Task: estimate the DFT-PBEsol result for a neutral missing O atom in cubic Mn7CaO12 (40-atom cell, chemical potentials of the pure elements) (remark: not the ground state).
Answer: E_form 4.03 eV

Task: estimate the DFT-r2SCAN result for SnAu2SrS4 (010) in I222 (19.0 Å slab).
Answer: average nearest-neighbor distance 2.422 angstrom, film thickness t from the outermost nuclear positions 18.38 angstrom and separation of the closest pair of atoms 2.317 angstrom

Q: What does DFT-r2SCAN give for the (100) facet of dihafnium silicide (Hf2Si) in I4/mcm (13.0 Å slab)?
A: The work function φ is 2.86 eV.

Task: estimate the HSE12s result for ZnCoIr2 (100) in I-4m2 (7.4 Å slab) (remark: doubtful).
Answer: work function φ 4.62 eV

Task: estimate the HSEsol result for a 2D form of MgPSe3 in R-3 (1-layer).
Answer: VBM depth below vacuum 6.61 eV

Q: What does DFT-HSE06 give for SnGe4C in Cm?
A: The DOS near EF (about ±0.2 eV) is 0.075 states/eV per atom.

Task: estimate the PBEsol+DMFT result for Co substituting for Mg in ilmenite-type MgGeO3 in R-3 (12.5% Co).
Answer: highest long-lived on-site d-electron moment in the paramagnetic (PM) phase 2.876 μ_B and largest instantaneous d-shell magnetic moment 2.899 μ_B

Task: estimate the DFT-r2SCAN result for ZrY2P3 (100) in I4/mmm (9.7 Å slab).
Answer: average nearest-neighbor distance 2.673 angstrom, film thickness t from the outermost nuclear positions 8.077 angstrom and separation of the closest pair of atoms 2.549 angstrom

Task: estimate the optPBE-vdW result for the (100) surface of Cu8Se in I4/mmm (11.7 Å film) (remark: doubtful: it includes the strain energy of another functional's geometry).
Answer: E_surf 0.93 J/m²

Q: What does r2SCAN+D3(BJ) give for PtCd2Ag2 in Cm?
A: The average volume per atom is 17.3 Å^3/atom.

Task: estimate the DFT-r2SCAN result for CaLa2In in P4/mmm.
Answer: DOS near EF (about ±0.4 eV) 0.981 states/eV per atom

Q: What does PET-OMAD-S (machine-learned potential) give for AlInPAs (010) in Cm (4.1 Å slab)?
A: The E_surf is 0.62 J/m².

Q: What does DFT-PBEsol give for wolframite-type nickel tungsten oxide (110) (7.1 Å slab) (remark: not the ground state)?
A: The E_surf is 0.80 J/m².

Task: estimate the DFT-r2SCAN result for the (11-20) surface of BaPdNiGa in R3m (4.3 Å film).
Answer: work function φ 3.36 eV

Q: What does HISS give for InPtY2 (110) in P4/mmm (5.0 Å slab)?
A: The DOS near EF (about ±0.2 eV) is 0.654 states/eV per atom.

Task: estimate the DFT (LDA) result for Ag2BeI4 in I-42m.
Answer: calculated largest gap near EF 2.286 eV and calculated HOMO-LUMO gap 2.286 eV